Computed values

Q: What does r2SCAN+rVV10 give for a gain peak (mostly the rock of CH3 bonded to N; the higher in wavenumber of 2 such) in the infrared difference spectrum (after less before, reacting groups only, field normal to the surface, 20 cm-1 line width) of the step O-H* + SiMe2(NMe2)2 → O-SiMe(NMe2)2* + CH4 on hydroxylated α-cristobalite SiO₂(101) (single silanols, 4.9 OH/nm²) (1.6 nm² cell) (remark: not checked against measurements; the product may have lower forms)?
A: The IR intensity gained per cell (single-line equivalent at equal height) is 15 km/mol.

Task: estimate the r2SCAN+rVV10 result for a gain peak (mostly the antisymmetric C-H stretch of CH3 bonded to Si) in the infrared difference spectrum (after less before, reacting groups only, field normal to the surface, 20 cm-1 line width) of the step SiH3CH3(g) → SiH2CH3* + H* (at the two atoms of one dimer (bare Ge and bare Ge)) on otherwise H-passivated Si(001)-(2×1) surface (2.4 nm² cell) (remark: not checked against measurements; this method's intensities are noisy on Si and Ge, and weak ones by twofold or more; the product may have lower forms).
Answer: IR intensity gained per cell (single-line equivalent at equal height) 1.4 km/mol